Computed values

Mg₃Be₄P₄H₂ (R3̄m, #166)
functional: r²SCAN
area-weighted mean surface energy from the Wulff construction: 0.54 J m⁻²
relative area of the most exposed facet family in the Wulff construction: 79 %
flatness of the equilibrium crystal shape: 1.09
elongation of the Wulff shape: 1
sphericity of the Wulff shape: 0.85
formation energy of a 5 nm nanoparticle: -0.407 eV atom⁻¹

Ca₃C₁₂BrF (P3m1, #156)
functional: r²SCAN+rVV10
area-weighted mean surface energy from the Wulff construction: 0.96 J m⁻²
relative area of the most exposed facet family in the Wulff construction: 55 %
flatness of the equilibrium crystal shape: 2.5
elongation of the Wulff shape: 1
sphericity of the Wulff shape: 0.77
formation energy of a 5 nm nanoparticle: -0.485 eV atom⁻¹

Sc₃In₂N₂ (scandium indium nitride) (R3̄m, #166)
functional: r²SCAN
area-weighted mean surface energy from the Wulff construction: 0.80 J m⁻²
flatness of the equilibrium crystal shape: 1.67
elongation of the Wulff shape: 1
formation energy of a 5 nm nanoparticle: -1.243 eV atom⁻¹

GaTaO₄ (gallium orthotantalate) (C2/m, #12)
functional: r²SCAN
area-weighted mean surface energy from the Wulff construction: 0.90 J m⁻²
relative area of the most exposed facet family in the Wulff construction: 34 %
flatness of the equilibrium crystal shape: 1.18
elongation of the Wulff shape: 1.04
sphericity of the Wulff shape: 0.85
formation energy of a 5 nm nanoparticle: -2.578 eV atom⁻¹

Cs₂Mg₁₅H₃₂ (cesium magnesium hydride) (C2/m, #12)
functional: r²SCAN+rVV10
area-weighted mean surface energy from the Wulff construction: 0.28 J m⁻²
relative area of the most exposed facet family in the Wulff construction: 64 %
flatness of the equilibrium crystal shape: 3.19
elongation of the Wulff shape: 1.06
sphericity of the Wulff shape: 0.70
formation energy of a 5 nm nanoparticle: -0.233 eV atom⁻¹

HfTa3PbB4 (Immm)
functional: r²SCAN
area-weighted mean surface energy from the Wulff construction: 0.66 J m⁻²
relative area of the most exposed facet family in the Wulff construction: 82 %
flatness of the equilibrium crystal shape: 8.1
elongation of the Wulff shape: 1.21
sphericity of the Wulff shape: 0.47

LaV₃O₉ (lanthanum vanadium oxide) (P6₃/m, #176)
functional: r²SCAN
area-weighted mean surface energy from the Wulff construction: 0.40 J m⁻²
flatness of the equilibrium crystal shape: 1
elongation of the Wulff shape: 1.26
formation energy of a 5 nm nanoparticle: -2.698 eV atom⁻¹

W-Ir-Tl compound W₂Ir₇Tl (I4/mmm, #139)
functional: r²SCAN
area-weighted mean surface energy from the Wulff construction: 0.75 J m⁻²
relative area of the most exposed facet family in the Wulff construction: 79 %
flatness of the equilibrium crystal shape: 7.61
elongation of the Wulff shape: 1
sphericity of the Wulff shape: 0.51
formation energy of a 5 nm nanoparticle: 0.015 eV atom⁻¹

TlLaGe₂O₆ (C2/c, #15)
functional: r²SCAN
remark: with most of the surface rearranged
area-weighted mean surface energy from the Wulff construction: 0.54 J m⁻²
relative area of the most exposed facet family in the Wulff construction: 55 %
flatness of the equilibrium crystal shape: 1.51
elongation of the Wulff shape: 1.08
sphericity of the Wulff shape: 0.86
formation energy of a 5 nm nanoparticle: -2.099 eV atom⁻¹

Na₂MgSnSe₄ (sodium magnesium tin selenide) (P4/nbm, #125)
functional: r²SCAN+rVV10
area-weighted mean surface energy from the Wulff construction: 0.36 J m⁻²
relative area of the most exposed facet family in the Wulff construction: 38 %
flatness of the equilibrium crystal shape: 1
elongation of the Wulff shape: 2.66
sphericity of the Wulff shape: 0.85
formation energy of a 5 nm nanoparticle: -0.960 eV atom⁻¹

RbWO₃ (rubidium tungsten oxide) (Pm3̄m, #221)
functional: r²SCAN
remark: with most of the surface rearranged
area-weighted mean surface energy from the Wulff construction: 0.86 J m⁻²
flatness of the equilibrium crystal shape: 1
elongation of the Wulff shape: 1
sphericity of the Wulff shape: 0.96
formation energy of a 5 nm nanoparticle: -2.137 eV atom⁻¹

CsZr₃Ta₆N₁₂ (cesium zirconium tantalum nitride) (P3̄1m, #162)
functional: r²SCAN
area-weighted mean surface energy from the Wulff construction: 0.46 J m⁻²
relative area of the most exposed facet family in the Wulff construction: 56 %
flatness of the equilibrium crystal shape: 2.31
elongation of the Wulff shape: 1
sphericity of the Wulff shape: 0.76
formation energy of a 5 nm nanoparticle: -1.120 eV atom⁻¹

SrCdZn₃Se₅ (strontium cadmium zinc selenide) (P2₁3, #198)
functional: r²SCAN+rVV10
area-weighted mean surface energy from the Wulff construction: 0.54 J m⁻²
flatness of the equilibrium crystal shape: 1
elongation of the Wulff shape: 1
sphericity of the Wulff shape: 0.95
formation energy of a 5 nm nanoparticle: -0.932 eV atom⁻¹

KLa₇Pt₂Rh₂Te₆ (P3̄m1, #164)
functional: r²SCAN+rVV10
area-weighted mean surface energy from the Wulff construction: 0.72 J m⁻²
relative area of the most exposed facet family in the Wulff construction: 53 %
flatness of the equilibrium crystal shape: 1.54
elongation of the Wulff shape: 1
sphericity of the Wulff shape: 0.88
formation energy of a 5 nm nanoparticle: -1.292 eV atom⁻¹

Li₂C₂ (dilithium acetylide) (Immm, #71)
functional: r²SCAN+rVV10
area-weighted mean surface energy from the Wulff construction: 0.49 J m⁻²
relative area of the most exposed facet family in the Wulff construction: 58 %
flatness of the equilibrium crystal shape: 1.09
elongation of the Wulff shape: 1.33
sphericity of the Wulff shape: 0.83
formation energy of a 5 nm nanoparticle: -0.016 eV atom⁻¹

Fe₄BAs₂ (I4/mcm, #140)
functional: r²SCAN
area-weighted mean surface energy from the Wulff construction: 0.65 J m⁻²
relative area of the most exposed facet family in the Wulff construction: 81 %
flatness of the equilibrium crystal shape: 1
elongation of the Wulff shape: 2.32
sphericity of the Wulff shape: 0.77
formation energy of a 5 nm nanoparticle: -0.016 eV atom⁻¹

Zr₂O (zirconium oxide) (P3̄1m, #162)
functional: r²SCAN
area-weighted mean surface energy from the Wulff construction: 1.78 J m⁻²
relative area of the most exposed facet family in the Wulff construction: 41 %
flatness of the equilibrium crystal shape: 1.04
elongation of the Wulff shape: 1
sphericity of the Wulff shape: 0.94
formation energy of a 5 nm nanoparticle: -1.761 eV atom⁻¹

Zr₂AlN MAX phase
functional: r²SCAN
area-weighted mean surface energy from the Wulff construction: 1.81 J m⁻²
relative area of the most exposed facet family in the Wulff construction: 38 %
flatness of the equilibrium crystal shape: 1
elongation of the Wulff shape: 1.34
sphericity of the Wulff shape: 0.94
formation energy of a 5 nm nanoparticle: -0.966 eV atom⁻¹

KVN₂ (potassium vanadium nitride) (C2/c, #15)
functional: r²SCAN+rVV10
area-weighted mean surface energy from the Wulff construction: 0.41 J m⁻²
relative area of the most exposed facet family in the Wulff construction: 58 %
flatness of the equilibrium crystal shape: 1.01
elongation of the Wulff shape: 4.17
sphericity of the Wulff shape: 0.74
formation energy of a 5 nm nanoparticle: -0.731 eV atom⁻¹

SrNi₄O₈ (strontium nickel oxide) (R3̄m, #166)
functional: r²SCAN+U
area-weighted mean surface energy from the Wulff construction: 0.94 J m⁻²
flatness of the equilibrium crystal shape: 1.29
elongation of the Wulff shape: 1
formation energy of a 5 nm nanoparticle: -1.157 eV atom⁻¹

Nb-Hg-Al compound Nb₆HgAl (P4/nmm, #129)
functional: r²SCAN
area-weighted mean surface energy from the Wulff construction: 0.82 J m⁻²
relative area of the most exposed facet family in the Wulff construction: 73 %
flatness of the equilibrium crystal shape: 4.85
elongation of the Wulff shape: 1
sphericity of the Wulff shape: 0.61
formation energy of a 5 nm nanoparticle: 0.100 eV atom⁻¹

Rb-Nb-W-Bi compound RbNb₂W₁₃Bi₂ (P4/nmm, #129)
functional: r²SCAN+rVV10
area-weighted mean surface energy from the Wulff construction: 0.56 J m⁻²
relative area of the most exposed facet family in the Wulff construction: 84 %
flatness of the equilibrium crystal shape: 9.83
elongation of the Wulff shape: 1
sphericity of the Wulff shape: 0.44

PaC (Fm-3m)
functional: r²SCAN
area-weighted mean surface energy from the Wulff construction: 1.44 J m⁻²
flatness of the equilibrium crystal shape: 1
elongation of the Wulff shape: 1
formation energy of a 5 nm nanoparticle: -0.359 eV atom⁻¹

Fe₉Ni₈Te₄ (iron nickel telluride) (P4/m, #83)
functional: r²SCAN
area-weighted mean surface energy from the Wulff construction: 0.92 J m⁻²
relative area of the most exposed facet family in the Wulff construction: 56 %
flatness of the equilibrium crystal shape: 1
elongation of the Wulff shape: 1.48
sphericity of the Wulff shape: 0.88
formation energy of a 5 nm nanoparticle: 0.113 eV atom⁻¹

CsSe₃S₃ (P1̄, #2)
functional: r²SCAN+rVV10
area-weighted mean surface energy from the Wulff construction: 0.18 J m⁻²
relative area of the most exposed facet family in the Wulff construction: 25 %
flatness of the equilibrium crystal shape: 1.06
elongation of the Wulff shape: 1.34
sphericity of the Wulff shape: 0.90
formation energy of a 5 nm nanoparticle: -0.313 eV atom⁻¹

K₂Hf₂O₅ (potassium hafnium oxide) (C2/m, #12)
functional: r²SCAN
area-weighted mean surface energy from the Wulff construction: 0.61 J m⁻²
relative area of the most exposed facet family in the Wulff construction: 34 %
flatness of the equilibrium crystal shape: 1.66
elongation of the Wulff shape: 1.13
sphericity of the Wulff shape: 0.87
formation energy of a 5 nm nanoparticle: -2.924 eV atom⁻¹

K-Ag-Cd compound K₂Ag₃Cd (P6₃/mmc, #194)
functional: r²SCAN+rVV10
area-weighted mean surface energy from the Wulff construction: 0.39 J m⁻²
relative area of the most exposed facet family in the Wulff construction: 56 %
flatness of the equilibrium crystal shape: 1
elongation of the Wulff shape: 1.2
sphericity of the Wulff shape: 0.93
formation energy of a 5 nm nanoparticle: 0.111 eV atom⁻¹

Li₃PO₄ (lithium orthophosphate) (I4̄2m, #121)
functional: r²SCAN
area-weighted mean surface energy from the Wulff construction: 0.95 J m⁻²
relative area of the most exposed facet family in the Wulff construction: 52 %
flatness of the equilibrium crystal shape: 1
elongation of the Wulff shape: 1.12
sphericity of the Wulff shape: 0.93
formation energy of a 5 nm nanoparticle: -2.496 eV atom⁻¹

Ba₇Ga₆C₃₆ (barium gallium carbide) (P6̄2m, #189)
functional: r²SCAN+rVV10
area-weighted mean surface energy from the Wulff construction: 0.86 J m⁻²
relative area of the most exposed facet family in the Wulff construction: 68 %
flatness of the equilibrium crystal shape: 5.03
elongation of the Wulff shape: 1
sphericity of the Wulff shape: 0.64
formation energy of a 5 nm nanoparticle: -0.041 eV atom⁻¹

BaCu₂O₄ (barium copper oxide) (Pnma, #62)
functional: r²SCAN
area-weighted mean surface energy from the Wulff construction: 0.50 J m⁻²
relative area of the most exposed facet family in the Wulff construction: 44 %
flatness of the equilibrium crystal shape: 1.2
elongation of the Wulff shape: 3.04
sphericity of the Wulff shape: 0.73
formation energy of a 5 nm nanoparticle: -1.332 eV atom⁻¹

LiAlTa₂WO₁₀ (P4̄2₁m, #113)
functional: r²SCAN
area-weighted mean surface energy from the Wulff construction: 0.60 J m⁻²
relative area of the most exposed facet family in the Wulff construction: 58 %
flatness of the equilibrium crystal shape: 2.66
elongation of the Wulff shape: 1
sphericity of the Wulff shape: 0.76
formation energy of a 5 nm nanoparticle: -2.802 eV atom⁻¹

Mg-Cu compound MgCu (P6₃/mmc, #194), face: (0 0 1)
functional: r²SCAN
area-weighted mean surface energy from the Wulff construction: 1.21 J m⁻²
relative area of the most exposed facet family in the Wulff construction: 24 %
flatness of the equilibrium crystal shape: 1.01
elongation of the Wulff shape: 1
sphericity of the Wulff shape: 0.98
formation energy of a 5 nm nanoparticle: 0.059 eV atom⁻¹